Computed values

PBEsol predicts that Zr$_{3}$Ni$_{4}$Si$_{3}$Ge (space group Imm2, orthorhombic) has a volume of 14.1 Å³/atom.

SevenNet-0 (machine-learned potential) predicts that the (11$\bar{2}$0) Cd$_{5}$STe$_{4}$ surface (space group R3m, rhombohedral) (thickness t = 6.8 Å) has a surface energy of 0.18 J/m2.

HSE03 gives neutral V$_\text{Te}$ (next to 2 Ti and 1 Zr) in a sheet of Zr$_{2}$TiTe$_{6}$ (cell size N$_{atoms}$ = 27) a work function of 4.75 eV.

PBEsol gives LaNi$_{4}$Si$_{2}$ (space group I4/mcm, tetragonal) (remark: without LO-TO splitting) a highest zone-center phonon frequency of 336 cm-1.

rev-vdW-DF2 predicts that the (11$\bar{2}$0) W$_{3}$MoC$_{4}$ surface (space group P$\bar{6}$m2, hexagonal) (thickness t = 4.3 Å) (remark: doubtful: it includes the strain energy of another functional's geometry) has a surface energy of 4.19 J/m2.

HSE06 gives the (100) SrTiNiAs$_{2}$ surface (space group I$\bar{4}$m2, tetragonal) (thickness t = 3.9 Å) a calculated band gap of 1.33 eV.

HSE06 gives IrNiCu$_{5}$ (space group Cm, monoclinic) a volume of 12.1 Å³/atom.

HSE06 gives neutral Pb$_\text{Sn}$ in PbSnSeTe (space group P2/m, monoclinic) (32-atom host supercell, chemical potentials taken from the elemental phases) (remark: doubtful: it includes the strain energy of another functional's geometry) a formation energy of -0.52 eV.